{"formula": "Mg2ZnS2Se", "sg": "#36", "xc": "r²SCAN", "heat of formation [eV/atom]": -1.38}
{"formula": "CaZn2SiAs", "sg": "I4mm", "xc": "HSE06", "heat of formation [eV/atom]": -0.35}